According to r2SCAN+rVV10 with HSE06 band edges, monoclinic lanthanum disilicate (001) with a cubic CoGa (111) overlayer, fit 2 (remark: this method failed a lab check: a barrier's change between two metals on one substrate) has an electron Schottky barrier of 3.10 eV and a hole Schottky barrier of 3.85 eV.

According to r2SCAN+rVV10 with HSE06 band edges, tetragonal Ga₂AsP (100) [zincblende (110)] with a hexagonal niobium nitride (10-10) overlayer (remark: this method failed a lab check: a barrier's change between two metals on one substrate) has an electron Schottky barrier of 0.279 eV and a hole Schottky barrier of 1.48 eV.

According to r2SCAN with HSE06 band edges, Ti on AlGaSb2(110) (remark: this method failed a lab check: a barrier's change between two contacts on one III–V crystal; this method failed a lab check: a barrier's change between two nitrides or other such compounds on Si or Ge) has an electron Schottky barrier of 0.369 eV and a hole Schottky barrier of 0.479 eV.

At the r2SCAN+rVV10 with HSE06 band edges level, tetragonal magnesium fluoride (100) with a cubic zirconium nitride (100) overlayer (remark: this method failed a lab check: a barrier's change between two metals on one substrate) shows an electron Schottky barrier of 1.49 eV and a hole Schottky barrier of 8.14 eV.

At the r2SCAN+rVV10 with HSE06 band edges level, orthorhombic silver thiophosphate (010) with a B2 TiTc (111) overlayer (remark: this method failed a lab check: a barrier's change between two metals on one substrate) shows an electron Schottky barrier of 1.58 eV and a hole Schottky barrier of 0.713 eV.

At the r2SCAN+rVV10 with HSE06 band edges level, cubic silicon (100) with a β-Mo₂N (001) overlayer (remark: this method failed a lab check: a barrier's change between two metals on one substrate) shows an electron Schottky barrier of 0.654 eV and a hole Schottky barrier of 0.462 eV.

At the r2SCAN+rVV10 with HSE06 band edges level, rhombohedral KPrTe₂ (10-14) with a cubic ruthenium aluminide (110) overlayer, fit 2 (remark: this method failed a lab check: a barrier's change between two metals on one substrate; 4f levels left out) shows an electron Schottky barrier of 0.617 eV and a hole Schottky barrier of 0.984 eV.

According to r2SCAN+rVV10 with HSE06 band edges, orthorhombic distrontium germanide (001) with a cubic erbium antimonide (100) overlayer (remark: this method failed a lab check: a barrier's change between two metals on one substrate; 4f levels left out) has an electron Schottky barrier of 0.655 eV and a hole Schottky barrier of 0.129 eV.

At the r2SCAN+rVV10 with HSE06 band edges level, wurtz-stannite Cu₂CdSiS₄ (110) with a bcc tungsten (100) overlayer (remark: this method failed a lab check: a barrier's change between two metals on one substrate) shows an electron Schottky barrier of 0.933 eV and a hole Schottky barrier of 1.42 eV.

According to r2SCAN+rVV10 with HSE06 band edges, Pm-3m RuAl(100) on Pm-3m Rb3AuO(100) (remark: this method failed a lab check: a barrier's change between two metals on one substrate) has an electron Schottky barrier of 0.0219 eV and a hole Schottky barrier of 0.951 eV.

According to r2SCAN+rVV10 with HSE06 band edges, rhombohedral cadmium cyanamide (01-12) with a hexagonal YGa₂ (0001) overlayer (remark: this method failed a lab check: a barrier's change between two metals on one substrate) has an electron Schottky barrier of 1.22 eV and a hole Schottky barrier of 2.37 eV.

According to r2SCAN+rVV10 with HSE06 band edges, tetragonal strontium molybdate (001) with a D03 LaMg₃ (100) overlayer (remark: this method failed a lab check: a barrier's change between two metals on one substrate) has an electron Schottky barrier of 0.361 eV and a hole Schottky barrier of 4.82 eV.

At the r2SCAN+rVV10 with HSE06 band edges level, Ag(001) on ZnWO4(010) (wolframite structure) shows an electron Schottky barrier of 0.493 eV.

At the r2SCAN+rVV10 with HSE06 band edges level, foordite tin niobate (100) with a fcc platinum (111) overlayer (remark: this method failed a lab check: a barrier's change between two metals on one substrate) shows an electron Schottky barrier of 1.38 eV and a hole Schottky barrier of 1.10 eV.

According to r2SCAN+rVV10 with HSE06 band edges, P63/mmc Ti2GaC(0001) on C2/c Nb2O5(100) (remark: this method failed a lab check: a barrier's change between two metals on one substrate) has an electron Schottky barrier of 0.337 eV and a hole Schottky barrier of 3.77 eV.

According to r2SCAN+rVV10 with HSE06 band edges, the beryllium (0001)/lanthanum oxide (0001) interface has an electron Schottky barrier of 2.37 eV.

At the r2SCAN+rVV10 with HSE06 band edges level, hexagonal molybdenum disulfide (0001) with a hexagonal tantalum disulfide (0001) overlayer (remark: this method failed a lab check: a barrier's change between two metals on one substrate) shows an electron Schottky barrier of 1.23 eV and a hole Schottky barrier of 0.220 eV.

According to r2SCAN+rVV10 with HSE06 band edges, Fd-3m TiW(110) [bcc (110)] on F-43m ScNiBi(110) (remark: this method failed a lab check: a barrier's change between two metals on one substrate) has an electron Schottky barrier of 0.0963 eV and a hole Schottky barrier of 0.108 eV.

At the r2SCAN+rVV10 with HSE06 band edges level, PbFCl-type lanthanum fluorosulfide (101) with a fcc palladium (100) overlayer, fit 3 (remark: this method failed a lab check: a barrier's change between two metals on one substrate) shows an electron Schottky barrier of 0.319 eV and a hole Schottky barrier of 2.03 eV.

At the r2SCAN+rVV10 with HSE06 band edges level, cubic beryllium selenide (111)A with a hexagonal rhenium (0001) overlayer (remark: this method failed a lab check: a barrier's change between two metals on one substrate) shows an electron Schottky barrier of 1.35 eV and a hole Schottky barrier of 1.99 eV.

According to r2SCAN+rVV10 with HSE06 band edges, rhombohedral KPrTe₂ (10-14) with an orthorhombic AuSn₄ (110) overlayer (remark: this method failed a lab check: a barrier's change between two metals on one substrate; 4f levels left out) has an electron Schottky barrier of 0.544 eV and a hole Schottky barrier of 1.06 eV.

According to r2SCAN+rVV10 with HSE06 band edges, the chromium (110)/ZrO2-terminated barium zirconate (001) interface has an electron Schottky barrier of 0.924 eV.

According to r2SCAN+rVV10 with HSE06 band edges, Mo(110) on ZnTiO3(10−14) (ilmenite structure) has an electron Schottky barrier of 1.05 eV.

At the r2SCAN+rVV10 with HSE06 band edges level, an AuIn₂ (111) contact to 1L-GeS (remark: this method failed a lab check: a barrier's change between two contacts, against spectra) shows an electron Schottky barrier of 0.850 eV and a hole Schottky barrier of 1.55 eV.

At the r2SCAN+rVV10 with HSE06 band edges level, PbFCl-type lanthanum fluorosulfide (001) with a rutile ruthenium dioxide (100) overlayer, fit 2 (remark: this method failed a lab check: a barrier's change between two metals on one substrate) shows an electron Schottky barrier of 0.719 eV and a hole Schottky barrier of 1.63 eV.

According to r2SCAN+rVV10 with HSE06 band edges, the ruthenium (0001)/corundum-structured indium oxide (0001) interface has an electron Schottky barrier of -0.0874 eV.

At the r2SCAN+rVV10 with HSE06 band edges level, a bismuth (0001) contact to 1L-MoSSe (Se side down) (remark: this method failed a lab check: a barrier's change between two contacts, against spectra) shows an electron Schottky barrier of 0.327 eV and a hole Schottky barrier of 1.62 eV.

At the r2SCAN+rVV10 with HSE06 band edges level, emplectite BiCuS₂ (100) with a fcc gold (111) overlayer, fit 2 (remark: this method failed a lab check: a barrier's change between two metals on one substrate) shows an electron Schottky barrier of 0.552 eV and a hole Schottky barrier of 0.650 eV.

According to r2SCAN+rVV10 with HSE06 band edges, cubic barium sulfide (100) with a cubic AuZn (110) overlayer, fit 2 (remark: this method failed a lab check: a barrier's change between two metals on one substrate) has an electron Schottky barrier of 0.828 eV and a hole Schottky barrier of 2.24 eV.

According to r2SCAN+rVV10 with HSE06 band edges, a zirconium silicon selenide contact to 1L-SnS₂ (remark: this method failed a lab check: a barrier's change between two contacts, against spectra) has an electron Schottky barrier of 0.296 eV and a hole Schottky barrier of 2.17 eV.

At the r2SCAN+rVV10 with HSE06 band edges level, a nickel disilicide (111) contact to 1L-WS₂ (remark: this method failed a lab check: a barrier's change between two contacts, against spectra) shows an electron Schottky barrier of 0.773 eV and a hole Schottky barrier of 1.29 eV.

According to r2SCAN+rVV10 with HSE06 band edges, orthorhombic cobalt sulfarsenide (010) with a cubic LaZn (110) overlayer (remark: this method failed a lab check: a barrier's change between two metals on one substrate) has an electron Schottky barrier of 0.812 eV and a hole Schottky barrier of 0.973 eV.